DFT results

[r²SCAN] Y2RhIn3 intermetallic (#25): 4d-projected local density of states at the Fermi level per eV per yttrium atom = 0.57, 4d-projected local density of states at the Fermi level per eV per rhodium atom = 0.61, 5s-projected local density of states at the Fermi level per eV per indium atom = 0.022, 5p-projected local density of states at the Fermi level per eV per indium atom = 0.37
[r2SCAN+U] Bi2CoO6 (bismuth cobalt oxide) (#136): 6s-projected local density of states at the Fermi level per eV per bismuth atom = 0.010, 6p-projected local density of states at the Fermi level per eV per bismuth atom = 0.004, 3d-projected local density of states at the Fermi level per eV per cobalt atom = 0.75, 2p-projected local density of states at the Fermi level per eV per oxygen atom = 0.071
[r²SCAN] LaMnSi (lanthanum manganese silicide) (#129): 5d-projected local density of states at the Fermi level per eV per lanthanum atom = 0.48, 4f-projected local density of states at the Fermi level per eV per lanthanum atom = 0.045, 3d-projected local density of states at the Fermi level per eV per manganese atom = 0.26, 3p-projected local density of states at the Fermi level per eV per silicon atom = 0.095
[r²SCAN] Zr5RhSb3 (zirconium rhodium antimonide) (#193): 4d-projected local density of states at the Fermi level per eV per zirconium atom = 1.24, 4d-projected local density of states at the Fermi level per eV per rhodium atom = 0.51, 5s-projected local density of states at the Fermi level per eV per antimony atom = 0.026, 5p-projected local density of states at the Fermi level per eV per antimony atom = 0.13
[r²SCAN] La5Sc4Ge4 (lanthanum scandium germanide) (#87): 5d-projected local density of states at the Fermi level per eV per lanthanum atom = 0.92, 4f-projected local density of states at the Fermi level per eV per lanthanum atom = 0.073, 3d-projected local density of states at the Fermi level per eV per scandium atom = 0.83, 4s-projected local density of states at the Fermi level per eV per germanium atom = 0.011, 4p-projected local density of states at the Fermi level per eV per germanium atom = 0.14
[r²SCAN] Ti4IrPd intermetallic (#123): 3d-projected local density of states at the Fermi level per eV per titanium atom = 0.49, 5d-projected local density of states at the Fermi level per eV per iridium atom = 0.24, 4d-projected local density of states at the Fermi level per eV per palladium atom = 0.25
[r²SCAN] PdCrIrO6 (palladium chromium iridium oxide) (#163): 4d-projected local density of states at the Fermi level per eV per palladium atom = 0.18, 3d-projected local density of states at the Fermi level per eV per chromium atom = 0.60, 5d-projected local density of states at the Fermi level per eV per iridium atom = 0.49, 2p-projected local density of states at the Fermi level per eV per oxygen atom = 0.17
[r²SCAN] Zr2GeN (#194): 4d-projected local density of states at the Fermi level per eV per zirconium atom = 0.55, 4s-projected local density of states at the Fermi level per eV per germanium atom = 0.022, 4p-projected local density of states at the Fermi level per eV per germanium atom = 0.30, 2p-projected local density of states at the Fermi level per eV per nitrogen atom = 0.071
[r²SCAN] Sc4NiPd2 (R-3m): 3d-projected local density of states at the Fermi level per eV per scandium atom = 0.72, 3d-projected local density of states at the Fermi level per eV per nickel atom = 0.51, 4d-projected local density of states at the Fermi level per eV per palladium atom = 0.16
[r²SCAN] Mn3RuS6 (R-3): 3d-projected local density of states at the Fermi level per eV per manganese atom = 0.29, 4d-projected local density of states at the Fermi level per eV per ruthenium atom = 0.60, 3p-projected local density of states at the Fermi level per eV per sulfur atom = 0.32
[r²SCAN] Sc4SnN3 (scandium tin nitride) (#194): 3d-projected local density of states at the Fermi level per eV per scandium atom = 0.27, 5s-projected local density of states at the Fermi level per eV per tin atom = 0.017, 5p-projected local density of states at the Fermi level per eV per tin atom = 0.15, 2p-projected local density of states at the Fermi level per eV per nitrogen atom = 0.017
[r²SCAN] Ni3Ge2 (Pmma): 3d-projected local density of states at the Fermi level per eV per nickel atom = 0.60, 4s-projected local density of states at the Fermi level per eV per germanium atom = 0.036, 4p-projected local density of states at the Fermi level per eV per germanium atom = 0.31